compound	symmetry	system	functional	remark	top zone-centre optical mode [1/cm]
InGaSeTe	R3m	+1% biaxial strain in the (0001) plane	PET-OMAD-S+D3(BJ) (machine-learned potential)	without LO-TO splitting	246
ScAlN2	P4/mmm, #123	+1.6% (110) biaxial strain	PBE	without LO-TO splitting	584
SnGe2O6	C222, #21	-	RPBE	without LO-TO splitting	948
Al3PAsSb	P3m1, #156	+2% strain along the [11-20] axis, no transverse cell relaxation	PBE	without LO-TO splitting	409